DFT results

Si(100)-(2×1), with one H on each dimer atom, etch step (*Si)2(*SiH)SnH + HCl(g) → (*Si)(*SiH)SnHCl + *SiH (HCl breaking the Sn-Si back bond; Sn in place of the reacting Si atom), 1.18 nm² cell by r2SCAN+rVV10 (remark: its k-points omit Γ, so the gap may be too wide) -> highest occupied orbital energy of the initial slab on the absolute vacuum scale -5.16 eV, lowest unoccupied level of the slab relative to the vacuum level before reaction -3.50 eV, slab HOMO energy vs. vacuum after reaction, with any gas-phase product removed -5.62 eV, lowest unoccupied energy level of the slab relative to vacuum after the reaction step and removal of any gaseous product -3.87 eV
bare α-Al2O3(0001), reaction GaEt3 → GaEt2* + Et* (dissociative adsorption), 1.37 nm² supercell by r2SCAN+rVV10 -> top of the slab's occupied states referenced to vacuum before the step -6.70 eV, slab LUMO energy relative to vacuum before the reaction step -1.34 eV, product-state change in the outward cell dipole, referenced to the surface before the step 0.27 e Å
F-terminated Ge(110) (one F per surface Ge atom), etch step (*Ge)GeF3 + HF(g) → *GeH + GeF4(g) (HF breaking the last Ge-Ge back bond; once the site has reacted with 2 F2), 1.36 nm² surface cell by r2SCAN+rVV10 (remark: its k-points omit Γ, so the gap may be too wide) -> highest occupied orbital energy of the initial slab on the absolute vacuum scale -7.70 eV, lowest unoccupied level of the slab relative to the vacuum level before reaction -5.70 eV
(0001) face of beta-Si₃N₄ carrying 6.0 NH₂ and 6.0 NH groups per square nanometer, etch step (*N)SiF3 + H(g) → *N• + SiHF3(g) (H• breaking the last Si-N back bond, from the Si side; once the site has reacted with 2 HF), 1.50 nm² surface cell by r2SCAN+rVV10 -> highest occupied orbital energy of the initial slab on the absolute vacuum scale -4.72 eV, lowest unoccupied level of the slab relative to the vacuum level before reaction -0.74 eV, slab HOMO energy vs. vacuum after reaction, with any gas-phase product removed -4.35 eV, lowest unoccupied energy level of the slab relative to vacuum after the reaction step and removal of any gaseous product -3.46 eV
amorphous SiO2 with 4.1 F per nm², etch step (*O)3SiF + HF(g) + H2O(g) → (*O)2SiF2 + *OH + H2O(g) (HF breaking the Si-O back bond, with H2O as the proton's relay), at the Si that starts bonded to F at 1.56, O at 1.61, O at 1.62 and O at 1.64 Å, whose 1.64 Å bond breaks, 1.45 nm² cell by r2SCAN+rVV10 (remark: one edge is a state of the slab's back; one patch of a glass that a learned potential made; one site of one small amorphous model; the surface is metastable, as it has a lower form) -> highest occupied orbital energy of the initial slab on the absolute vacuum scale -8.84 eV, lowest unoccupied level of the slab relative to the vacuum level before reaction -2.35 eV, slab HOMO energy vs. vacuum after reaction, with any gas-phase product removed -8.90 eV
bare bixbyite Y2O3(111), etch step PF3(g) → F (on 3 Y) + PF2 (on 1 O and 1 Y) (PF3 breaking its P-F bond), 1.94 nm² cell by r2SCAN+rVV10 -> highest occupied orbital energy of the initial slab on the absolute vacuum scale -5.72 eV, lowest unoccupied level of the slab relative to the vacuum level before reaction -2.22 eV, μ_⊥(products adsorbed) − μ_⊥(initial surface) per cell, positive toward the vacuum -0.21 e Å
(2×1)-reconstructed Si₀.₅Ge₀.₅(100) surface with each dimer atom terminated by one hydrogen atom, etch step (*GeH)(*Si)2Si(OH) + H2O(g) + H2O(g) → (*Si)2Si(OH)2 + *GeH2 + H2O(g) (H2O breaking the Si-Ge dimer bond, with a second H2O as the proton's relay), target Si bound before the step to O at 1.66 Å, Ge at 2.47 Å and two Si neighbours at 2.35 and 2.36 Å, 2.47 Å bond severed, in-plane cell area 1.22 nm² by r2SCAN+rVV10 (remark: its k-points omit Γ, so the gap may be too wide; one random arrangement of the alloy) -> highest occupied orbital energy of the initial slab on the absolute vacuum scale -4.98 eV, lowest unoccupied level of the slab relative to the vacuum level before reaction -3.36 eV, slab HOMO energy vs. vacuum after reaction, with any gas-phase product removed -5.02 eV, lowest unoccupied energy level of the slab relative to vacuum after the reaction step and removal of any gaseous product -3.30 eV
AlN(10-10) surface with one terminal Al-F bond per top-layer Al and one terminal N-H bond per top-layer N, etch step *AlF + *N + HF(g) + H2O(g) → *AlF-F + *N-H + H2O(g), where F is shared with Al (HF splitting its H-F bond over AlF and N, with H2O as the proton's relay), 0.93 nm² surface cell by r2SCAN+rVV10 -> highest occupied orbital energy of the initial slab on the absolute vacuum scale -8.55 eV, lowest unoccupied level of the slab relative to the vacuum level before reaction -3.28 eV, slab HOMO energy vs. vacuum after reaction, with any gas-phase product removed -8.69 eV, lowest unoccupied energy level of the slab relative to vacuum after the reaction step and removal of any gaseous product -3.44 eV
hydroxylated monoclinic ZrO₂(-111), with 4.5 bridging OH per nm², reaction O-H* + Ti(OiPr)4 → O-Ti(OiPr)3* + iPrOH (first ligand exchange), 1.33 nm² supercell by r2SCAN+rVV10 -> top of the slab's occupied states referenced to vacuum before the step -6.53 eV, slab LUMO energy relative to vacuum before the reaction step -2.10 eV, transition-state shift in the cell's outward dipole with respect to the surface before the reaction step 0.58 e Å
H-covered AlN(0001)-2×2 with N adatoms, neutral Sb atom on N's site, 1.00 nm² supercell by r2SCAN+rVV10 (remark: includes a rearrangement of the surface; its k-points omit Γ, so the gap may be too wide) -> highest occupied level of the slab (with Sb in an adatom's place, relative to vacuum) -5.53 eV, lowest unoccupied level of the slab (with Sb in an adatom's place, relative to vacuum) -2.32 eV, E_HOMO of the slab with Sb in the second atomic layer, referenced to the vacuum level -5.60 eV, E_LUMO of the slab with Sb in the second atomic layer, referenced to the vacuum level -3.05 eV
otherwise H-covered diamond(110), reaction CH3* → CH2* + H* (decomposition of an adsorbed fragment; the group's H moves to a surface C atom that is bonded to its site) at two bonded surface atoms (C-CH3 and bare C), 1.07 nm² supercell by r2SCAN+rVV10 (remark: its k-points omit Γ, so the gap may be too wide) -> top of the slab's occupied states referenced to vacuum before the step -3.55 eV, slab LUMO energy relative to vacuum before the reaction step -1.21 eV
clean GaN(10-10) surface, etch step SOCl2(g) → Cl (on 1 Ga) + SOCl (on 1 Ga and 1 N) (SOCl2 breaking its S-Cl bond), 0.99 nm² surface cell by r2SCAN+rVV10 -> highest occupied orbital energy of the initial slab on the absolute vacuum scale -5.87 eV, lowest unoccupied level of the slab relative to the vacuum level before reaction -3.95 eV